Calculated properties

PBEsol ΔSCF on r²SCAN+rVV10 geometries gives a surface Hf atom (bonded to 3 O and 4 F, and to Cl of the adsorbate; 2.1 Å below the adsorbate-free surface's top heavy atom) beside intact adsorbed AlMe2Cl on fluorinated (-111) surface of monoclinic HfO2 with 18.3 F atoms per nm² (adsorption density 0.76 nm⁻²) (remark: its lab check passed, but had no case like this; the surface is metastable, as it has a lower form; its calibration, in a metal, may not carry over; a bond of the surface opens; less sure, as electrons probably drifted into a level that the hole pulls down; less sure for a transition metal in a compound) a Hf 4f7/2 core-level binding energy (CLBE, from the surface's pre-adsorption vacuum level, aligned to one measured peak) of 24.29 eV.